First-principles data

At the DFT-r2SCAN level, the (001) face of AgBO2 (silver metaborate) [C2/c] (5.7-Å-thick slab) shows an E_surf of 0.7 J m-2.
According to BEEF-vdW, a BaIr2Sn2(100) slab [I4/mmm] (8.9-Å-thick slab) (remark: doubtful: it includes the strain energy of another functional's geometry) has an E_surf of 0.8 J m-2.
At the MACE-MPA-0 (machine-learned potential) level, a Mn5Al(100) slab [Cmmm] (5.8-Å-thick slab) shows an E_surf of 2.4 J m-2.
At the r2SCAN+rVV10 level, a W7Ni6(10-11) slab [R-3m] (4.1-Å-thick slab) shows an E_surf of 3.6 J m-2.
At the DFT-PBEsol level, an Y2PdCuAl4(010) slab [Amm2] (6.4-Å-thick slab) shows an E_surf of 1.6 J m-2.
At the PET-OMAD-S (machine-learned potential) level, an InTeS2(10-10) slab [R-3m] (4.4-Å-thick slab) shows an E_surf of 0.4 J m-2.
According to DFT-HSE06, the (100) face of HgS (mercuric sulfide) [Pmmn] (8.4-Å-thick slab) has an E_surf of 0.2 J m-2.
According to DFT-r2SCAN, a Nb4NiInC2(11-20) slab [P-6m2] (7.8-Å-thick slab) has an E_surf of 2.4 J m-2.
At the DFT-r2SCAN level, the (110) face of LuTaO4 (lutetium tantalate) [C2/m] (11.3-Å-thick slab) shows an E_surf of 0.8 J m-2.
According to r2SCAN+rVV10, an YTi2Co2(100) slab [I4/mmm] (4.1-Å-thick slab) has an E_surf of 1.9 J m-2.
According to DFT-PBEsol, a half-Heusler MgCuSb(110) slab [F-43m] (10.9-Å-thick slab) has an E_surf of 0.9 J m-2.
According to PET-OMat-S (machine-learned potential), a FePt2Au(110) slab [P4/mmm] (5.9-Å-thick slab) has an E_surf of 1.7 J m-2.
At the PET-OMat-S (machine-learned potential) level, a VCoNi2Si5(100) slab [Imm2] (5.7-Å-thick slab) shows an E_surf of 1.7 J m-2.
According to PBEsol+U, the (010) face of GdSi (gadolinium monosilicide) [Pnma] (3.8-Å-thick slab) (remark: doubtful: it includes the strain energy of another functional's geometry) has an E_surf of 1.4 J m-2.
According to DFT-r2SCAN, a NaFeP(100) slab [P4/nmm] (11.3-Å-thick slab) (remark: doubtful) has an E_surf of 0.6 J m-2.
According to DFT (LDA), the (100) surface of Mn2Fe3 [C2/m] (5.7 Å film) (remark: doubtful: it includes the strain energy of another functional's geometry) has an E_surf of 3.7 J m-2.
According to r2SCAN+rVV10, an Y5NiAu4(101) slab [P4/mmm] (6.9-Å-thick slab) has an E_surf of 1.4 J m-2.
According to PET-OMat-S (machine-learned potential), the (100) surface of Hf2WSi2 [P4/mbm] (9.9 Å film) has an E_surf of 2.5 J m-2.
According to MACE-MPA-0 (machine-learned potential), a double perovskite lanthanum zinc titanate(010) slab (5.6-Å-thick slab) has an E_surf of 0.8 J m-2.
According to DFT-HSE06, a W5Ag3(100) slab [Immm] (6.7-Å-thick slab) (remark: doubtful: it includes the strain energy of another functional's geometry) has an E_surf of 1.8 J m-2.
According to r2SCAN+SOC, a Hf3C2N(10-10) slab [P-3m1] (8.4-Å-thick slab) (remark: doubtful: it includes the strain energy of another functional's geometry) has an E_surf of 4.1 J m-2.
At the SevenNet-0 (machine-learned potential) level, a Ni2AuSn4(11-20) slab [R-3m] (6.3-Å-thick slab) shows an E_surf of 0.6 J m-2.
According to DFT-r2SCAN, a V4C2PS(11-20) slab [P-6m2] (6.1-Å-thick slab) has an E_surf of 2.1 J m-2.
According to DFT-r2SCAN, the (001) surface of Nb2B3 [Cmcm] (6.2 Å film) has an E_surf of 3.2 J m-2.